r2SCAN predicts that Hf diffusion via vacancies in gold (space group Fm3̄m) (Au-site substitutional–vacancy pair, vacancy also on the Au site) (remark: this method missed its lab check on differences between solutes) has an intrinsic diffusion activation energy (equilibrium vacancies) of 1.80 eV and an activation energy of diffusion at a fixed vacancy concentration of 1.37 eV.